DFT results

Calculations on a surface Al atom (bonded to 3 N, and to Cl of the adsorbate; level with the adsorbate-free surface's top heavy atom; Al-N 1.88 to 1.94 Å, Al-adsorbate Cl 2.33 Å; one of 2 alike) beside the adsorbed product of the step TiCl4 → TiCl3* + Cl* on bare, unpassivated (101̄0) AlN (adsorbed at an areal density of 1.08/nm²) with HSE06 ΔSCF on r2SCAN+rVV10 geometries (remark: its lab check passed, but had no case like this; its calibration, in a metal, may not carry over; the product may have lower forms) yield an Al 2p3/2 binding energy (referenced to the vacuum level of the adsorbate-free surface, calibrated to one measured line) of 78.76 eV.
With transition-state theory with Eckart tunneling on r2SCAN-D4//ωB97X-D3(BJ), we obtain for the gas-phase oxidative addition of CH₄ to IrCl₃ to form IrH(CH₃)Cl₃ (remark: the same calculation in ωB97M-V missed its lab check on rates; part of the path wasn't followed, so the barrier may be higher; needs a change of spin, so may be far slower; may be far slower at low pressure; strong spin-orbit coupling is left out) a log10 of the high-pressure-limit rate constant (cm³ molecule⁻¹ s⁻¹) for the triplet pathway at 100 °C of -15.0, a log10 of the high-pressure-limit rate constant (cm³ molecule⁻¹ s⁻¹) for the triplet pathway at 200 °C of -14.5, a log10 of the high-pressure-limit rate constant (cm³ molecule⁻¹ s⁻¹) for the triplet pathway at 300 °C of -14.2 and a log10 of the high-pressure-limit rate constant (cm³ molecule⁻¹ s⁻¹) for the triplet pathway at 400 °C of -13.9.
With DD-PBE0 on HSE06 geometries, we obtain for O on P's site next to Si on Ga's site in zinc-blende GaP in F-43m (charge -1, spin 1/2, about C1 symmetry, nucleus: Ga with 3 P at 2.42 to 2.57 Å and 1 Ga at 2.81 Å, 2.81 Å from the atom with the most spin) (remark: this charge is never the stable one) a net spin within the atom's Voronoi cell of 0.157 electrons.
Calculations on a nearest-neighbor Mg_Zr–N_O pair in baddeleyite (zirconium dioxide) (most stable configuration of each charge state) with DD-r2SCAN (remark: not checked against measurements) yield an algebraically smallest eigenvalue of Pij, the elastic dipole tensor, in the +1 charge state with EF at the valence-band edge (positive if the crystal expands) of -3.4 eV, a second-largest principal value of the elastic dipole tensor Pij at q = +1 with the Fermi level at the valence band edge (positive sign for expansion) of 3.6 eV and a P1 in the +1 charge state for EF = Ev (elastic dipole principal values ordered P1 ≥ P2 ≥ P3, positive for dilatation of the crystal) of 8.8 eV.
Calculations on the Si₃H₈* → SiH₃SiH₂SiH₂* + H* step on Si-terminated NiSi₂(111) at a CH₂CHCH₂ precoverage of 5.2 nm⁻² (supercell area of 1.15 nm²) with rev-vdW-DF2 (remark: this method missed its lab check on clean surfaces' barriers; the surface itself rearranges; the layer has a lower arrangement that the search missed; the search may have missed a lower arrangement of the layer; the barrier may be too low, as DFT didn't follow the whole path) yield an ETS − EIS, with the adsorbed reactant as initial state of 1.95 eV and an activation barrier for the back reaction starting from separately adsorbed products of 2.10 eV.
With r2SCAN-D4//ωB97X-D3(BJ), we obtain for the pre-reaction complex of the gas-phase protolysis InCl₂F + HF → InClF₂ + HCl (singlet state) (remark: not checked against measurements) a H_rel (298 K, separated reactants as zero) of -46.0 kJ mol⁻¹.
Calculations on a nearest-neighbor Sr_Hf–Y_Hf pair in ordered Hf₀.₅Zr₀.₅O₂ in Pc, no. 7 (polar orthorhombic phase, Hf and Zr in alternate (001) planes, charge 0, spin 1/2, about C1 symmetry, nucleus: Hf with 7 O at 1.96 to 2.25 Å, 3.14 Å from the atom with the most spin) with DD-PBE0 on HSE06 geometries (remark: a lower, rearranged state exists) yield a net spin within the atom's Voronoi cell of -0.004 electrons.
With HSE06 on r2SCAN geometries, we obtain for an O atom (bonded to 2 In, 1 Ga and 1 Zn at 1.94 to 2.22 Å) in amorphous InGaZnO_x (In/Ga/Zn molar ratio 1/2/1) (quenched, defect-free, sample ID 8) (remark: such values missed their lab check; a learned potential made the glass) a C_Q (e²qQ/h) of ¹⁷O of -2.16 MHz.
With HSE06 on r2SCAN geometries, we obtain for an O atom (bonded to 3 Ga; 3.81 Å from the defect) at interstitial H (charge -1; as a hydroxyl; nearest metals Ga at 2.5 Å, Ga at 2.5 Å, Ga at 2.7 Å, Ga at 2.9 Å and Ga at 3.1 Å) in amorphous-phase Ga₂O₃ (remark: such values missed their lab check; a learned potential made the glass; metals trap two of the electrons) a C_Q (e²qQ/h) of ¹⁷O of 5.80 MHz.
Calculations on a C atom (bonded to H and 2 C; one of 3 alike) of intact adsorbed Sc(MeCp)3 on α-cristobalite SiO₂(101) surface with 4.9 single silanol groups per nm² (adsorbed at an areal density of 0.61/nm²) with r2SCAN ΔSCF on r2SCAN+rVV10 geometries (remark: its lab check passed, but had no case like this; partly dissociated, with a bond stretched by over 18%) yield a C 1s binding energy (referenced to the vacuum level of the adsorbate-free surface, calibrated to one measured line) of 288.37 eV.
Calculations on an ordered monolayer of the alkene C10H20 (C-H* + R-CH=CH2 → C-CH2CH2R*, R = octyl) on diamond(111), with one H on each top C atom (4.56 molecules per nm², 1 per cell) with rev-vdW-DF2 (remark: this kind of calculation missed its lab check; such changes were mostly too negative) yield a ΔΦ (vacuum level shift, no band bending) of -0.44 eV.
Calculations on the band of the bend of SiH bonded to three Si (8 modes per cell) at the reacting site after the step Si-H* + Ru(EtCp)(dmpd) → Si-Ru(EtCp)* + Hdmpd (dmpd = 2,4-dimethylpentadienyl) on 2×1-reconstructed (100) face of silicon with one hydrogen atom chemisorbed on every dimer atom (1.2 nm² surface cell) with DFT-PBEsol (remark: not checked against measurements; the product may have lower forms; rough, from few k-points) yield a total in-plane IR intensity per cell (both components added) of 2200 km/mol.
With DFT (r2SCAN), we obtain for an O atom (bonded to 3 In and 1 Zn; 2.91 Å from the defect) at an O vacancy holding one H (charge -1; as H on metal; the missing O was bonded to 2 In and 2 Zn; nearest metals Zn at 1.9 Å, In at 2.2 Å, In at 2.3 Å, Zn at 2.3 Å and Zn at 3.0 Å) in amorphous InGaZnO_x (In/Ga/Zn molar ratio 3/1/1) (remark: not checked against measurements; a learned potential made the glass; it may ionize in a larger cell; metals trap two of the electrons, and in HSE06 such forms are almost never as stable as charge +1; without the cell's charged background, about 0.2 eV higher per unit of positive charge; with the core hole its sign may differ) an initial-state contribution to the O 1s binding energy shift from the average over O atoms in the defect-free film of 0.15 eV and a ΔEB(O 1s, initial state) with respect to the same site in the defect-free cell of 0.03 eV.
With hybrid DFT (HSE06), we obtain for interstitial H near the interface of Hf0.5Zr0.5O2/SiO2 on Si(001) (0.7 Å into the amorphous SiO2 from interface 2, the first interface of SiO2 with Hf0.5Zr0.5O2, bonded to 1 O at charge +1, bonded to 1 Hf + 1 Zr at charge -1, Fermi level at the VBM of Si, against H2 molecules) (remark: one site in one model; not checked against measurements) an E_form(q = +1) of -0.29 eV.
Calculations on the reaction cyclo[C(CH3)CH2CH2CHCH]* → MeCpH* + H* on Al-terminated D023-ZrAl3(110) (MeCpH: 1-methylcyclopentadiene) with harmonic transition-state theory on optB88-vdW//rev-vdW-DF2 (remark: the same calculation in rev-vdW-DF2 missed its lab check on barriers) yield a base-10 logarithm of the forward reaction rate constant in s⁻¹ at 200 °C of 1.6, a base-10 logarithm of the forward reaction rate constant in s⁻¹ at 300 °C of 3.6, a base-10 logarithm of the forward reaction rate constant in s⁻¹ at 400 °C of 5.1 and a log10 of the reverse rate coefficient in s⁻¹ per surface site at 300 °C, for unit coverages of the reacting species of 5.3.
With r2SCAN+rVV10, we obtain for parallel bilayer GaSe with AbbA BccB stacking (under 8 GPa of vertical compressive stress, atomic planes lettered upward, capitals mark anions) (remark: not checked against measurements) a vertical distance between the nearest atomic planes of adjacent layers of 2.630 Å, a potential step ΔV (upper minus lower vacuum) of -58.4 mV, an in-plane rigid-layer mode frequency of 30.9 cm-1, an out-of-plane rigid-layer mode frequency of 56.1 cm-1, a change in average atomic-site electrostatic potential from the bottom layer to the top layer of -59.4 mV and a net electron gain of the top layer from the bottom layer of 2.92 ×10¹² cm⁻².